DFT results

Formula  Space group  System  Method  Remark  Result  measured
GeHInSr  P3m1  -  r2SCAN  -  electron effective mass 0.26 electron masses  -
FeS4Ti4  I4/m  -  HSE06  -  magnetic moment 0.20 μB per atom  -
MgV2S6  C2/m  +3% biaxial strain in the (001) plane  r2SCAN  -  longest distance from S to its first shell of neighbours 2.756 Å; strain normal to the (001) plane -2.278 %  -
Ag2BaMgZn  Imm2  -  PBEsol  -  volume 23.6 Å³ per atom  -
N2NbY  P63/mmc  (0001) in-plane biaxial strain of +4.5%, no out-of-plane cell relaxation  HSE06  without LO-TO splitting  highest zone-center phonon 639 cm⁻¹  -
ordered Mg0.75Cd0.25B2  P6/mmm  -  MACE-MPA-0 (machine-learned potential)  -  bulk modulus 168 GPa  -
ordered BeZn0.5Cd0.5Se2  Pc  -  PBEsol  -  highest zone-centre vibration of the computed cell 512.8 cm⁻¹; energy of mixing from BeZnSe2 and BeCdSe2 in the Pna21 structure 5.302 meV/atom; hole mass (harmonic mean over directions) 0.387 m_e  -
NiO3Si  R-3  under uniaxial strain of -0.75% in the [0001] direction  PBEsol+U  -  magnetic moment 0.40 μB per atom  -
graphite (C)  P63/mmc  applied [11-20]–[0001] shear of +2.4%  HSE03  -  theoretical band gap 0.00 eV  unstrained C (graphite, P63/mmc): band gap 0.0 eV (0 K)
Ga3In4P7  R3m  -  HSE06  -  theoretical smallest direct gap 1.502 eV  -
ordered SrZn2Al0.5In0.5Si  C2  -  r2SCAN  -  volume 20.4 Å³ per atom  -
β-InSe  P63/mmc  +2% uniaxial deformation along [1-100], cell otherwise fixed  HSE06+D3  -  mean distance to the nearest neighbour 2.647 Å; shortest distance from In to its first shell of neighbours 2.647 Å; longest distance from In to its first shell of neighbours 2.793 Å  -